First-principles data

With r2SCAN, we obtain for Ge4SiSn7 [P3m1, #156] a density of states within about 0.4 eV of the Fermi level of 0.094 states/eV per atom.